Simulation summary

Within PBE, the orthorhombic copper germanium selenide (010) surface (film thickness 11.9 Å) is found to have a surface energy σ of 0.23 J/m^2.
the hcp cobalt (0001) surface (film thickness 13.9 Å) was studied in PBE, where its DOS within ~0.2 eV of E_F equals 0.840 states/eV per atom, its spin polarisation in the vicinity of the Fermi level equals -63.10 % and its maximum spin magnetic moment on a single atom equals 1.761 μB.
Within PBEsol, a (010)-oriented surface of InI (indium(I) iodide) [No. 63] (film thickness 18.7 Å) is found to have an IP of 4.57 eV.
Within LDA, Cl substituting for S (ClS) (site 3 of 5) in Mo3 S5 Se1 [No. 8] (doped with 6.67% chlorine) is found to have a calculated widest gap in the density of states around E_F of 0.618 eV and a calculated energy gap between occupied and unoccupied states of 0.000 eV.